| Formula | Symmetry | System | experiment | Functional | Remark | Result |
|---|---|---|---|---|---|---|
| tetragonal HfSiO$_4$ | #115 | - | HfSiO4 (zircon type (hafnon), I41/amd): density = 6.97 g/cm³ (synthetic) | DFT (PBEsol) | - | density 7.587 g/cm³; lattice constant a 3.306 Å; lattice constant c 5.419 Å |
| tetragonal Pb$_6$SnSe$_7$ | #139 | +2% uniaxial deformation along [001], cell otherwise fixed | - | DFT (PBE) | - | mean distance to the nearest neighbour 3.097 Å; shortest distance from Se to its first shell of neighbours 3.090 Å; longest distance from Se to its first shell of neighbours 3.218 Å |
| trigonal Sn$_3$Ge$_4$C | #156 | under biaxial strain of -2.25% in the (10$\bar{1}$0) plane, other dimensions fixed | - | DFT (PBE) | doubtful | density of states within about 0.2 eV of the Fermi level 0.115 states/eV per atom |
| orthorhombic Ni$_2$AuIn$_3$ | #65 | - | - | DFT (PBEsol) | - | energy of formation -0.22 eV/atom |